Calculated properties

crystal & system & functional & remark & result \\
\hline
the reaction RhCp(CO)2* → Rh(cyclo[CCHCHCHCH])(CO)2* + H* on Rh(211) precovered with 7.3 CO per nm² & 1.78 nm² cell & RPBE//rev-vdW-DF2 & the barrier may be too high, as the path starts above the reactants' lowest state & activation barrier from the adsorbed reactant 1.02 eV; energy of the transition state relative to the gas-phase reactant 0.84 eV \\
the reaction CH3CH(CH3)OH* → CH3C(CH3)OH* + H* on Ru(0001) precovered with 5.9 CH3 per nm² & 1.02 nm² cell & optB88-vdW//rev-vdW-DF2 & the same calculation in rev-vdW-DF2 missed its lab check on clean surfaces' barriers & activation barrier from the adsorbed reactant 1.28 eV; energy of the transition state relative to the gas-phase reactant 0.48 eV; energy of the transition state less that on the clean surface, both relative to the gas 0.52 eV \\
the reaction Ir(EtCp)(CO)2* → Ir(EtCp)(CO)* + CO* on Ir(111) precovered with 5.6 NH per nm² & 1.61 nm² cell & optB88-vdW//rev-vdW-DF2 & the same calculation in rev-vdW-DF2 missed its lab check on clean surfaces' barriers; the layer rearranges into a higher form than its reference, and a lower one may exist; an adsorbate's ring lies on the surface, and has nearly left its metal; the layer has a lower arrangement that the search missed; the barrier may be too high, as the path starts above the reactants' lowest state; the search may have missed a lower arrangement of the layer & activation barrier from the adsorbed reactant 1.03 eV \\